DFT results

Task: estimate the DFT (PBEsol) result for a neutral Au vacancy defect in LaAuSTe (Pbcm, #57) (32-atom cell, from the pure elements).
Answer: E_f 0.52 eV